Computed values

r²SCAN gives a (111) film of MoO2 (about 8 Å thick) an electron affinity of 4.23 eV. PBEsol gives an As_S center (next to 3 Re) in TaRe3S4Te4 [R3m] (1 in 16) a N(E) within ~0.4 eV of E_F of 0.443 states/eV per atom. r2SCANh gives FrKScAgCl6 [F-43m] a mean atomic volume of 28.3 Å^3/atom. r²SCAN predicts that the (11-20) surface of BaCa6 [R-3] (8.2 Å film) has a N(E) within ~0.2 eV of E_F of 1.430 states/eV per atom. PET-OMat-S+D3(BJ) (machine-learned potential) predicts that a Pt_In center in epsilon-indium sulfide (1 in 12) has a ΔE_sub of 1.34 eV. r²SCAN gives a neutral Ga_Al center (site 5 of 5) in ordered Ga0.125Al0.875N [Amm2] (64-atom cell, from the pure elements) a defect formation energy of 2.46 eV. PET-OMat-S (machine-learned potential) gives a (1 0 0)-oriented Rb2PtTe2 surface [Immm] (8.0 Å film) a surface energy γ of 0.55 J m-2. r²SCAN predicts that a thin (11-20)-oriented layer of Rb2K2BeAs2 (about 8 Å thick (on the ordered crystal's own axes), with Mg for the outermost Be) has an IP of 2.97 eV. PBEsol+DMFT gives Mn substituting for Fe (next to 8 Fe) in Fe5Si3 [Im-3m] (5% Mn) a highest long-lived on-site d-electron moment in the paramagnetic (PM) phase of 2.573 Bohr magnetons and a maximum short-time (τ = 0) d-shell moment of 2.940 Bohr magnetons. HSE06 predicts that a (1 0 0)-oriented Si2CGe surface [C2] (17.2 Å film) has a calculated lowest direct band-gap energy E_dir of 0.986 eV. r²SCAN predicts that Ba2Ir3RhGa10 [Cm] has a mean atomic volume of 20.3 Å^3/atom. vdW-DF3-opt1 predicts that a (1 1 0)-oriented HgZn2S3 surface [P21] (11.4 Å film) (remark: doubtful: it includes the strain energy of another functional's geometry) has a surface energy γ of 0.45 J m-2.